1. ordered Nb0.125Ta0.875 [P4/mmm]: PET-OMat-S (machine-learned potential) bulk modulus 185 GPa
2. NbS2F2 [P-1], at 2 GPa: rVV10 (remark: without LO-TO splitting) top optical phonon 560 cm⁻¹
3. Al3BP3Sb [P3m1], at 6 GPa: TM density of states within about 0.2 eV of the Fermi level 0.175 states/eV per atom
4. Li3PTe4 [I-42m]: TM volume 28.5 Å³ per atom
5. NaRuO3 [P2_1/m]: optPBE-vdW density of states within about 0.2 eV of the Fermi level 0.530 states/eV per atom, spin polarisation near the Fermi level 69.38 %, largest spin moment on one atom 0.597 μB
6. TiPH [F-43m]: rVV10 lowest optical phonon at the zone centre (negative if imaginary) -446.8 cm⁻¹
7. TiGaSi [Cmcm]: HSE06 density of states within about 0.2 eV of the Fermi level 0.341 states/eV per atom, shear modulus (Hill average) 96.48 GPa, Young's modulus (Hill average) 232.3 GPa, Poisson's ratio (Hill average) 0.204, longitudinal speed of sound in a polycrystal 6.910 km/s, transverse speed of sound in a polycrystal 4.215 km/s
8. Ba2HFCl2 [P-4m2]: optB88-vdW volume 23.3 Å³ per atom
9. MgTl2SiTe4 [I-42m]: PBEsol elastic constant C13 17.64 GPa, elastic constant C33 59.32 GPa, elastic constant C44 13.40 GPa, Poisson's ratio (Hill average) 0.295, longitudinal speed of sound in a polycrystal 2.551 km/s, transverse speed of sound in a polycrystal 1.376 km/s
10. ordered CdS0.8Se0.2 [Cm], uniaxial [010] strain of +4.5%, laterally clamped: Stillinger-Weber (force field) energy relative to the unstrained cell 17.25 meV/atom, uniaxial stress, positive in tension 4.690 GPa
11. CeSnO4 [P4/mmm], ε_biax = -4.5% in the (001) plane: r2SCAN+D3(BJ)-ATM volume 11.4 Å³ per atom
12. VSe4 [P4/mcc]: MACE-MPA-0 (machine-learned potential) volume 21.8 Å³ per atom